With r2SCAN, we obtain for Ti₆Ta₂Co₁₇Al₆Si [Fm3̄m] an atomic volume of 12.3 Å³/atom.
With r2SCAN, we obtain for Rb₂CaF₄ [I4/mmm] a calculated bandgap energy of 6.80 eV.
Calculations on Tl₂Sn₂Te₃ [R3̄m] with r2SCAN+rVV10 yield an atomic volume of 33.0 Å³/atom.
Calculations on CaMnHfO₄ [Pmc2₁] (ion: Ca, by: vacancy, directions: 1) with a search for hops corrected in HSE06 (with a learned potential, which alone relaxed some or all structures) yield an E_m(V_Ca) along the lowest-barrier path (HSE06) of 0.59 eV.
Calculations on FeSi-type RuSi (elements: metals) with r2SCAN yield a lowest antisite pair formation energy of 2.71 eV.
Calculations on the (010) surface of NaInGeO4 [Pnma] with r2SCAN yield an ionization potential of 6.21 eV.
Calculations on NbMoAs2S4 [P21/c] with r2SCAN yield a calculated bandgap energy of 0.00 eV.
With HSE06, we obtain for SrBe₄SnO₇ [P6₃mc] a calculated bandgap energy of 6.49 eV.
With r2SCAN, we obtain for SrGa₄ [I4/mmm] a theoretical density of 5.81 g/cm³, a cohesive energy E_c of 3.11 eV atom⁻¹ and a density of states at the Fermi level of 0.185 per eV per atom.
Calculations on YPd [Pnma] with r2SCAN yield a rigidity modulus of 28 GPa and a modulus of elasticity of 76 GPa.
Calculations on Li₂CoN [P3̄m1] with r2SCAN yield a net magnetization of 0.00 Bohr magnetons per atom.
Calculations on LiSr₆La₂V₃O₁₆ [P1̄] with r2SCAN+U (remark: the magnetic order is undecided) yield a net magnetization of 0.00 Bohr magnetons per atom.
Calculations on the (01-13) surface of AlSiAs4Te3 [P-3] with r2SCAN+rVV10 yield an E_surf of 0.39 J/m^2.
Calculations on Ti₂₃RuO₄₈ [Cm] with r2SCAN+U yield an E_form of -3.20 eV atom⁻¹.
With r2SCAN, we obtain for Li₃Hf₉N₁₁ [P2/m] a compression modulus of 217 GPa.
With r2SCAN, we obtain for CdTi₄(AsO₄)₆ [P2₁/c] an atomic volume of 14.3 Å³/atom.